First-principles data

r2SCAN meta-GGA predicts that a Ga atom (bonded to 5 O; 3.94 Å from the defect) at an O vacancy holding one H (charge +1; as H on metal; the missing O was bonded to 2 In and 1 Ga; nearest metals Ga at 1.9 Å, In at 2.1 Å, In at 2.7 Å, In at 3.5 Å and In at 3.6 Å) in amorphous InGaZnO4 (remark: such values missed their lab check; a learned potential made the glass) has a ⁷¹Ga quadrupole coupling constant (C_Q) of -13.5 MHz and a quadrupole asymmetry parameter η of 0.79.